Computed values

Task: estimate the r2SCAN result for an In atom (with a share of the trapped electrons; neighbours O at 2.15, 2.15, 2.22, 2.23 and 2.50 Å; nearest metal In at 2.98 Å; 2.0 Å from the defect) at an O vacancy holding one H (charge -1; as H on metal; the missing O was bonded to 2 Ga and 1 Zn; nearest metals In at 2.0 Å, In at 2.1 Å, In at 2.4 Å, Ga at 2.8 Å and Ga at 3.5 Å) in amorphous InGaZnO4 (remark: a learned potential made the glass; it may ionize in a larger cell; metals trap two of the electrons, and in HSE06 such forms are almost never as stable as charge +1).
Answer: additional s electron count in the atom's sphere compared with its defect-free value 0.05

Task: estimate the r2SCAN result for a Ga atom (with a share of the trapped electrons; neighbours O at 1.86, 1.91 and 1.95 Å; nearest metal In at 2.60 Å; 2.54 Å from the defect) at an O vacancy holding one H (charge -1; as H on metal; the missing O was bonded to 2 In, 1 Ga and 1 Zn; nearest metals In at 2.0 Å, Zn at 2.0 Å, Ga at 2.5 Å, In at 2.6 Å and Zn at 3.1 Å) in amorphous In-Ga-Zn-O (In:Ga:Zn = 1:3:6) (remark: a learned potential made the glass; the structure isn't a minimum in HSE06; metals trap two of the electrons, and in HSE06 such forms are almost never as stable as charge +1; includes a lasting rearrangement of the glass).
Answer: additional s electron count in the atom's sphere compared with its defect-free value 0.16

Task: estimate the r2SCAN result for an In atom (with a share of the trapped electrons; neighbours O at 2.10, 2.30, 2.37 and 2.59 Å; nearest metal In at 2.76 Å; 1.81 Å from the defect) at an O vacancy (charge 0; the missing O was bonded to 3 In; nearest metals In at 1.8 Å, In at 2.0 Å, In at 2.6 Å, Ga at 3.4 Å and Ga at 4.0 Å) in amorphous In-Ga-Zn-O (In:Ga:Zn = 1:2:1) (remark: a learned potential made the glass; includes a lasting rearrangement of the glass).
Answer: additional s electron count in the atom's sphere compared with its defect-free value 0.20